formula  symmetry  system  method  result
InGaTe₃Se₂  Cm, #8  temperature: 300  r2SCAN+rVV10  lattice contribution to the c-axis thermal conductivity at 300 K from Boltzmann transport theory at the r2SCAN level 0.92 W/mK
MgPt3O6  Cmmm  -  DFT-HSE06  theoretical minimum direct band gap 1.37 eV